Computed values

formula & system & theory & remark & M_tot (spin) for charge state 0 [Bohr magnetons] \\
\hline
Si dangling bond (backed by three C) with added NH2 near the interface of nitrided SiO2 on the polar faces of 4H-SiC & 0.7 Å deep on the 4H-SiC side of interface 1, nitrided SiO2/Si-face 4H-SiC(0001) & HSE06 hybrid DFT & one site in one model; its depth differs with its charge & 0.00 \\